First-principles data

According to r2SCAN meta-GGA, monoclinic MoPd6Pt2 [#12] has a mean Mo Bader volume of 12.6 Å3, a mean Pd Bader volume of 14.7 Å3 and a mean Pt Bader volume of 16.8 Å3.